DFT results

CH3C(CH)(CH3)NH2 adsorbed on Ru(0001) was studied in RPBE//rev-vdW-DF2 (remark: the same calculation in rev-vdW-DF2 missed its lab check), where its E_f [CH4(g)/NH3(g)/H2(g) reference] equals 3.79 eV.

An O atom (bonded to 3 In and 1 Ga; 3.47 Å from the defect) at interstitial H (charge +1; as a hydroxyl; nearest metals Ga at 2.3 Å, In at 2.6 Å, Ga at 2.6 Å, Zn at 2.7 Å and Ga at 2.9 Å) in InGaZnO4 in the amorphous phase was studied in r2SCAN (remark: such values missed their lab check; a learned potential made the glass), where its NQCC C_Q for ¹⁷O equals -1.68 MHz and its quadrupolar asymmetry equals 0.83.

Within RPBE//rev-vdW-DF2, NO adsorbed on the Al-terminated RuAl(100) surface (remark: the same calculation in rev-vdW-DF2 missed its lab check on binding energies) is found to have a harmonic-oscillator adsorption free energy at 10 Pa, 200 °C of -1.25 eV, a harmonic-oscillator adsorption free energy at 10 Pa, 300 °C of -0.99 eV and a harmonic-oscillator adsorption free energy at 10 Pa, 400 °C of -0.74 eV.

The reaction H* + H* → H2(g) (recombinative desorption) at neighbouring atoms of two dimers in one row (Si-H and Si-H) on otherwise clean Si(001)-(2×1) with one subsurface C atom directly below the reaction site (cell cross-section 2.36 nm² parallel to the surface) was studied in r2SCAN+rVV10 (remark: a bare dimer is flat rather than buckled in some state), where its ZPE correction to the barrier equals -0.15 eV.

Within PBEsol on HSE06 geometries, the (V(O) + V(O)) complex in monoclinic hafnia in P21/c, monoclinic (charge +1, spin 1/2, on the O site with 4 Hf at a mean 2.20 Å and the O site with 3 Hf at a mean 2.08 Å, about C1 symmetry, nucleus: Hf with 5 O at 2.03 to 2.23 Å, 3.43 Å from the atom with the most spin) is found to have a spin density integrated over the atom's Voronoi cell of 0.202 electrons.

the gas-phase reaction SiI2 → SiI + I was studied in PBE0-D3(BJ), where its bond dissociation enthalpy (BDE) at 298 K equals 272.4 kJ mol⁻¹ and its ΔS of reaction at T = 298 K and p = 1 bar equals 114 J/(mol K).

Within r2SCAN+rVV10, the reaction MoCl5 → MoCl5* (between the inhibitors) at a full inhibitor layer of hexanethiol (bound by HexSH → C6H13S* + ½ H2; 6.1 per nm²), less one molecule per cell, on clean (110) facet of W (cell footprint 1.48 nm²) (remark: not checked against measurements; the inhibitors move aside, over an unknown barrier; the reference layer relaxed to a lower form) is found to have a ΔEr for forming the adsorbed products from the non-interacting reactants of -3.87 eV.

An O atom (bonded to 3 In and 1 Zn; 2.61 Å from the defect) at an O vacancy (charge +2; the missing O was bonded to 2 In and 2 Zn; nearest metals Zn at 2.0 Å, Zn at 2.4 Å, In at 2.4 Å, In at 2.7 Å and Zn at 3.0 Å) in amorphous In-Ga-Zn oxide (In:Ga:Zn = 5:1:6) was studied in HSE06 on r2SCAN geometries (remark: such values missed their lab check; a learned potential made the glass), where its NQCC C_Q for ¹⁷O equals 1.77 MHz.